Task: estimate the DFT-HSE06 result for Zr2FeS4 (space group No. 8).
Answer: calculated least direct gap 0.79 eV